At the r2SCAN meta-GGA level, ZrRhZn [Cmcm] shows a mean Bader effective charge Q$_{B}$ of Zr of 1.62 e, a mean Bader effective charge Q$_{B}$ of Rh of -1.56 e and a mean Bader effective charge Q$_{B}$ of Zn of -0.06 e.
At the r²SCAN+rVV10 level, Sc2SeBr2 [R-3m] shows a mean Bader effective charge Q$_{B}$ of Sc of 1.60 e, a mean Bader effective charge Q$_{B}$ of Se of -1.69 e and a mean Bader effective charge Q$_{B}$ of Br of -0.75 e.